Calculated properties

At the r2SCAN+rVV10 level, a He interstitial defect (He<sub>i</sub>) in monoclinic Sn<sub>2</sub>AgSb<sub>3</sub> (Cc, monoclinic) shows a binding energy of a single interstitial He atom of -0.39 eV, a volume change on inserting one He atom of 4.0 Å3 and a net spin moment change of the simulation cell after inserting one helium atom of 0.00 μB.